BaAg2AuBr8 in P-1 was studied in r²SCAN+rVV10, where its EFG Vzz (Ag) equals -4.25 ×10²¹ V/m² and its EFG asymmetry parameter η at the Ag site equals 0.81.
MnPt2Cu6 in C2/m, no. 12 was studied in r2SCAN, where its EFG Vzz (Pt) equals -4.58 ×10²¹ V/m² and its EFG asymmetry parameter η at the Pt site equals 0.92.
C on N's site next to O on N's site in Si2N2O in Cmc21 was studied in HSE06, where its binding energy of the complex for C_N^0 + O_N^+ → (C_N–O_N)^+ (positive means attraction) equals 0.11 eV and its binding energy of the complex for C_N^- + O_N^- → (C_N–O_N)^2- (positive means attraction) equals -0.34 eV.
single-layer Bi2Te3/PdTe2 was studied in r²SCAN+rVV10 with HSE06 band edges (remark: this method failed a lab check: a barrier's change between two contacts, against spectra), where its n-type Schottky barrier equals -0.502 eV and its p-type Schottky barrier equals 0.939 eV.
Within r2SCAN, IrAg2Zn8 in Immm, no. 71 is found to have an EFG Vzz (Ir) of -5.98 ×10²¹ V/m², an EFG asymmetry parameter η at the Ir site of 0.43, a magnitude of the Ir quadrupole coupling constant of 118 MHz and a maximum iridium nuclear quadrupole resonance (NQR) frequency of 60.8 MHz.
PbO2 in C2/m, no. 12 was studied in HSE06 with spin–orbit coupling, where its S (undoped, τ ∝ 1/DOS, 600 K) equals -572 μV K⁻¹ and its S (undoped, τ ∝ 1/DOS, 900 K) equals -352 μV K⁻¹.
Niobium at the titanium position (Nb_Ti) in Ba4PtTi2O10 in Cmce, no. 64 was studied in r²SCAN with HSE06 band edges, where its transition level (+/-) above Ev equals 2.48 eV and its transition level (+/-) below Ec equals 1.23 eV.
TiV2Ru3 in P4/mmm, no. 123 was studied in r2SCAN, where its energy above hull (E_hull) equals 30 meV atom⁻¹, its density of states at the Fermi energy equals 0.71 per eV per atom, its band value of the electronic specific heat coefficient equals 10.02 mJ/(mol K²) and its density equals 9.11 g cm⁻³.
Within r2SCAN, CaGa2As2O7 in R32, no. 155 is found to have a u_rms of Ca along c at 298 K of 0.099 Å, a √⟨u_⊥c²⟩ of Ca at 298 K of 0.098 Å, a u_rms of Ga along c at 298 K of 0.104 Å, a √⟨u_⊥c²⟩ of Ga at 298 K of 0.086 Å, a u_rms of As along c at 298 K of 0.097 Å and a √⟨u_⊥c²⟩ of As at 298 K of 0.091 Å.
Cs8I3Br4 in C2/m, no. 12 was studied in r²SCAN+rVV10, where its volume per atom equals 55 Å3/atom.
Sc6Fe2Cu in Immm, no. 71 was studied in r²SCAN with spin–orbit coupling, where its anisotropy constant K equals 0.015 MJ/m³ and its MCA energy equals 0.0086 meV per magnetic atom.
Holes in Ba2Lu2O5 in Ima2 was studied in HSE06 with spin–orbit coupling, where its maximum S²σ/τ at 600 K for abs(S) ≥ 100 μV/K equals 17 ×10¹⁰ W/(m K² s).
Y2CoIrSi4 in Amm2, no. 38 was studied in r2SCAN, where its magnitude of the Ir quadrupole coupling constant equals 164 MHz and its maximum iridium nuclear quadrupole resonance (NQR) frequency equals 82.0 MHz.
a HfSe3(001)/GeSb2Te4(0001) stack was studied in r²SCAN+rVV10 with HSE06 band edges (remark: this method missed its lab check), where its ΔEc (film relative to the substrate) equals -0.05 eV.
Within r2SCAN, the 197Au nuclear gamma resonance (NGR) spectrum of Au2TiSn in P4/mmm, no. 123 is found to have an Au Mössbauer ΔEQ of 0.69 mm/s, an EFG Vzz (Au) of 6.05 ×10²¹ V/m² and an EFG asymmetry parameter η at the Au site of 0.65.
Within r2SCAN, NaCu6Se4 in R-3m is found to have a width of the energy range where the principal components of Re ε differ in sign of 0.11 eV.